Simulation summary

At the ωB97M-V/SMD//B3LYP-D4 level, the aqueous reaction SiF2(CH3)(OSiH3) + H2O → SiF2(OH)(CH3) + SiH3(OH) (undissociated molecules at 1 mol/L in pure water, no explicit solvent) (remark: checked against only a few measurements) shows a Gibbs energy of reaction at 25 °C of 4.1 kJ/mol and an electronic energy of reaction of 17.0 kJ/mol.
At the LC-ωPBE-D3(BJ)/SMD//B3LYP-D4 level, the aqueous reaction H2O2 + Si(OH)2(NHSiH3)(CH2SiH3) → SiH3(NH2) + Si(OH)2(OOH)(CH2SiH3) (undissociated molecules at 1 mol/L in pure water, no explicit solvent) (remark: checked against only a few measurements) shows a Gibbs energy of reaction at 25 °C of -8.4 kJ/mol.
At the ωB97M-V/SMD//B3LYP-D4 level, the aqueous reaction HF + H10F2N4Si4 (SMILES F[Si]1(F)N[SiH2]N[SiH2]N[SiH2]N1) → SiF3(NHSiH2NHSiH2NHSiH2NH2) (purely implicit solvation in pure water, undissociated molecules at 1 M) (remark: checked against only a few measurements; the continuum hydrates HF too weakly) shows a Gibbs energy of reaction at 25 °C of -29.4 kJ/mol and an electronic energy of reaction of -66.0 kJ/mol.
According to PBE0-D3(BJ)/SMD//B3LYP-D4, H2O(aq) + In(OH)2(NHInCl2(H2O))(H2O)(aq) → In(OH)2(NH2)(H2O)(aq) + InCl2(OH)(H2O)(aq) (purely implicit solvation in pure water, undissociated molecules at 1 M) (remark: checked against only a few measurements) has a Gibbs energy of reaction at 25 °C of 16.9 kJ/mol.
According to ωB97M-V/SMD//B3LYP-D4, the reaction HF + Si(OH)3(SiH2F) → SiH3F + SiF(OH)3 in aqueous solution (purely implicit solvation in pure water, undissociated molecules at 1 M) (remark: checked against only a few measurements; the continuum hydrates HF too weakly) has a Gibbs energy of reaction at 25 °C of -171.8 kJ/mol and an electronic energy of reaction of -164.0 kJ/mol.
At the PBE0-D3(BJ)/SMD//B3LYP-D4 level, the aq. reaction forming SiF2(OH)(OOH) plus Si(OH)4 from H2O2 plus Si(OH)3(OSiF2(OH)) (purely implicit solvation in pure water, undissociated molecules at 1 M) (remark: checked against only a few measurements) shows a Gibbs energy of reaction at 25 °C of 34.4 kJ/mol.
According to ωB97M-V/SMD//B3LYP-D4, the aqueous reaction SiF3(N(CH3)2) + H3PO4 → CH3(NHCH3) + SiF3(OP(O)(OH)2) (undissociated molecules at 1 mol/L in pure water, no explicit solvent) (remark: checked against only a few measurements) has a Gibbs energy of reaction at 25 °C of -23.5 kJ/mol and an electronic energy of reaction of -26.9 kJ/mol.
At the r2SCAN-D4/SMD//B3LYP-D4 level, the reaction H2O + GeF2(OH)(SiH3) → GeF2(OH)2 + SiH4 in aqueous solution (purely implicit solvation in pure water, undissociated molecules at 1 M) (remark: checked against only a few measurements) shows a Gibbs energy of reaction at 25 °C of -9.9 kJ/mol.